Task: estimate the DFT-PBE result for Pd3Co3GeSi2 (space group P-6) (no spin) (remark: doubtful).
Answer: average DOS within approximately ±0.4 eV of the Fermi level 0.937 states/eV per atom

Q: What does DFT-PBE give for iron metagermanate (space group No. 15) (+3% biaxial strain in (001), no Poisson relaxation)?
A: The average DOS within approximately ±0.4 eV of the Fermi level is 0.188 states/eV per atom, the near-EF spin polarization is -96.67 %, the highest spin moment of any atom is 3.344 μ_B, the strain energy is 10.24 meV/atom and the ⟨σ∥⟩ (tension positive) is 3.775 GPa.

Q: What does GFN1-xTB (tight binding) give for Mo2 S8 Ta1 Ti1 (space group No. 25) (remark: doubtful: it relaxed to a cell whose proportions differ from the given one's by over 8%)?
A: The average DOS within approximately ±0.4 eV of the Fermi level is 0.595 states/eV per atom.

Q: What does DFT-r2SCAN give for N2 Ta1 V1 (space group No. 187) (P-6m2 ordering, 33% unlike pairs)?
A: The average DOS within approximately ±0.4 eV of the Fermi level is 0.545 states/eV per atom and the energy relative to the P3m1 ordering is 20.50 meV/atom.

Q: What does DFT-r2SCAN give for Ag9 Au1 In2 (space group No. 65) (under an applied pressure of 12 GPa)?
A: The average DOS within approximately ±0.4 eV of the Fermi level is 0.266 states/eV per atom.

Q: What does DFT-r2SCAN give for Co9S8 (space group Fm-3m)?
A: The average DOS within approximately ±0.4 eV of the Fermi level is 0.434 states/eV per atom.

Task: estimate the DFT (LDA) result for ordered Ge0.75Si1.25C (space group No. 6) (under biaxial strain of -1.2% in the (100) plane).
Answer: average DOS within approximately ±0.4 eV of the Fermi level 0.176 states/eV per atom

Q: What does DFT-PBE give for iron (space group No. 139) (under uniaxial strain of +2.4% in the [001] direction, other dimensions fixed)?
A: The average DOS within approximately ±0.4 eV of the Fermi level is 1.228 states/eV per atom, the maximum phonon frequency at Γ (simulation cell) is 266.4 1/cm, the highest spin moment of any atom is 1.677 μ_B and the tension-positive uniaxial stress is 5.907 GPa.
In experiments on unstrained Fe (γ (fcc)), the ordered moment is 0.7 μB (for Fe, precipitates in fcc copper, 1.5-4.6 K, neutron diffraction).